| formula | system | functional | remark | result |
|---|---|---|---|---|
| a-SiO2 with an OH site density of 4.1 sites/nm² | reaction [C7H17NO2Si]H* + Hf(NMe2)4 → [C7H17NO2Si]Hf(NMe2)3* + HNMe2 (Hf(NMe2)4 = tetrakis(dimethylamido)hafnium) at a full inhibitor layer of (3-aminopropyl)triethoxysilane (bound by APTES + H* → SiC7H18NO2* + C2H6O; 1.4 per nm²), less one molecule per cell,, 1.45 nm² supercell, gas pressure 10 Pa | transition-state theory on HSE06-D3(BJ)//r2SCAN+rVV10 | not checked against measurements; one patch of a glass that a learned potential made; other bonds change too; the slab has a lower form; with estimated vibrations | log10(net TOF / s⁻¹) at 150 °C, without competing reactions -2.9; log10(net TOF / s⁻¹) at 250 °C, without competing reactions -3.4; log10(net TOF / s⁻¹) at 350 °C, without competing reactions -3.7 |
| β-Si3N4(0001) surface with OH and NH densities of 6.0 and 6.0 nm⁻², respectively | reaction O-H* + Ru(EtCp)2 → O-Ru(EtCp)* + EtCpH (Ru(EtCp)2 = bis(ethylcyclopentadienyl)ruthenium) at a full inhibitor layer of (dimethylamino)trimethylsilane (bound by SiMe3(NMe2) + H* → SiC3H9* + C2H7N; 2.0 per nm²), 1.50 nm² supercell, gas pressure 10 Pa | transition-state theory on HSE06-D3(BJ)//r2SCAN+rVV10 | not checked against measurements; an unconfirmed saddle; the slab has a lower form; with estimated vibrations | log10(net TOF / s⁻¹) at 150 °C, without competing reactions -37.7; log10(net TOF / s⁻¹) at 250 °C, without competing reactions -30.8; log10(net TOF / s⁻¹) at 350 °C, without competing reactions -26.0 |
| bare Mo(110) | reaction [O]* + MoCl5 → Cl* + [O]MoCl4* at a full inhibitor layer of pivalic acid (bound by tBuCOOH → C5H9O* + O* + ½ H2; 2.6 per nm²), 1.54 nm² cell, gas at 10 Pa | transition-state theory on r2SCAN+rVV10 | not checked against measurements; from a constrained structure, not a true saddle; other bonds change too; the adsorbed precursor is ionized, so this holds only at about one per cell; the product can fall back, so it assumes a further step that takes 1 s; the rate leaves out the wait in a deeper state, so may be far too fast; the top may be a constrained point on the way into the layer; with estimated vibrations | log10(net TOF / s⁻¹) at 250 °C, without competing reactions 4.1; log10(net TOF / s⁻¹) at 400 °C, without competing reactions 1.1; log10(net TOF / s⁻¹) at 550 °C, without competing reactions -1.7 |
| bare W(110) surface | reaction HfCp(NMe2)3 → C11H22HfN3* + H* (by C-H scission; HfCp(NMe2)3 = (cyclopentadienyl)tris(dimethylamido)hafnium) at a full inhibitor layer of aniline (bound by aniline → C6H6N* + ½ H2; 2.0 per nm²), 1.48 nm² supercell, gas pressure 10 Pa | transition-state theory on rev-vdW-DF2//r2SCAN+rVV10 | not checked against measurements; assumes that the H is carried off; its electronic state is in doubt; with estimated vibrations | log10(net TOF / s⁻¹) at 150 °C, without competing reactions -2.5; log10(net TOF / s⁻¹) at 250 °C, without competing reactions -3.4; log10(net TOF / s⁻¹) at 350 °C, without competing reactions -4.0 |
| bare Ru(0001) surface | reaction Ru(PhEt)(Et-chd) → Ru(PhEt)* + Et-chd* (Ru(PhEt)(Et-chd) = (1-ethyl-1,4-cyclohexadiene)(ethylbenzene)ruthenium) at a full inhibitor layer of pyridine (bound by pyridine → pyridine*; 2.5 per nm²), 1.57 nm² supercell, gas pressure 10 Pa | transition-state theory on optB88-vdW//r2SCAN+rVV10 | not checked against measurements; from a constrained structure, not a true saddle; its electronic state is in doubt; the final products' energy is unknown; the inhibitors move aside, over an unknown barrier; with estimated vibrations | log10(net TOF / s⁻¹) at 150 °C, without competing reactions -41.6; log10(net TOF / s⁻¹) at 250 °C, without competing reactions -33.7; log10(net TOF / s⁻¹) at 350 °C, without competing reactions -28.3 |
| Si(100)-(2×1), with one H on each dimer atom | reaction Si2H6 → SiH2(SiH3)* + H* (opening one of the surface's Si-Si bonds), 1.18 nm² cell, gas at 10 Pa | transition-state theory on optB88-vdW//r2SCAN+rVV10 | r2SCAN+rVV10 missed its lab check on sticking probabilities; with estimated vibrations | log10(net TOF / s⁻¹) at 150 °C, without competing reactions -19.7; log10(net TOF / s⁻¹) at 250 °C, without competing reactions -15.7; log10(net TOF / s⁻¹) at 350 °C, without competing reactions -12.9; log10(net TOF / s⁻¹) at 450 °C, without competing reactions -10.9 |
| clean TiN (100) facet | reaction RuCp2 → C10H9Ru* + H* (by C-H scission, with the H going to the surface's N; RuCp2 = bis(cyclopentadienyl)ruthenium) at a full inhibitor layer of butanal (bound by butanal → C4H7O* + ½ H2; 5.6 per nm²), less one molecule per cell,, 1.78 nm² supercell, gas pressure 10 Pa | transition-state theory on optB88-vdW//r2SCAN+rVV10 | not checked against measurements; a spectator ligand has slipped on or left its metal; an unconfirmed saddle; the product can fall back, so it assumes a further step that takes 1 s; with estimated vibrations | log10(net TOF / s⁻¹) at 150 °C, without competing reactions -42.5; log10(net TOF / s⁻¹) at 250 °C, without competing reactions -36.7; log10(net TOF / s⁻¹) at 350 °C, without competing reactions -32.8 |
| bare amorphous HfO2 | reaction MoOCl4 → MoOCl3* + Cl*, 1.19 nm² cell, gas at 10 Pa | transition-state theory on rev-vdW-DF2//r2SCAN+rVV10 | this method missed its lab check on sticking probabilities; an upper limit; no saddle was found; one patch of a glass that a learned potential made; other bonds change too; the adsorbed molecule has a nearly broken bond | log10(net TOF / s⁻¹) at 150 °C, without competing reactions 4.2; log10(net TOF / s⁻¹) at 250 °C, without competing reactions 4.2; log10(net TOF / s⁻¹) at 350 °C, without competing reactions 4.1; log10(net TOF / s⁻¹) at 450 °C, without competing reactions 4.1 |